First-principles data

formula & symmetry & functional & remark & magnetic moment per atom [Bohr magnetons per atom] \\
\hline
PtRuO$_4$ & Cmmm & r2SCAN meta-GGA & - & 0.00 \\
Cr$_2$VMo$_2$O$_{12}$ & Pbcn & r2SCAN meta-GGA & the magnetic order is undecided & 0.00 \\
GaRhO$_3$ & C2/m & HSE06 hybrid DFT & - & 0.00 \\
LaLu$_5$Mg$_4$Ga$_2$HfGe$_3$O$_{24}$ & C2 & r2SCAN meta-GGA & - & 0.00 \\
NaSiB$_3$ & R$\bar{3}$m & r2SCAN meta-GGA & - & 0.00 \\
Sc$_{12}$Co$_2$OsSnSi$_2$ & P$\bar{6}$ & r2SCAN meta-GGA & the magnetic order is undecided & 0.00 \\
ScHf4Ir2Cu3Sn5 & C2 & r2SCAN meta-GGA & - & 0.00 \\
Te$_3$S$_2$O$_{15}$ & P$\bar{1}$ & r²SCAN+D4 & - & 0.00 \\